Calculated properties

[r2SCAN] Cs2RbGaOS2 (P21/c), (011) surface: surface energy per unit area = 0.2 J/m2
[r2SCAN] (160)-oriented ordered GaSb₀.₅As₀.₅ surface (Pmn2₁): surface energy per unit area = 0.5 J/m2
[r2SCAN] (0001)-oriented K₃TaNb₂B₆O₁₈ surface (P1̄), alternative termination (remark: may be polar): surface energy per unit area = 0.8 J/m2
[r2SCAN] (102)-oriented CrAl₂MnN₄ surface (I4̄) (remark: may be polar): surface energy per unit area = 2.0 J/m2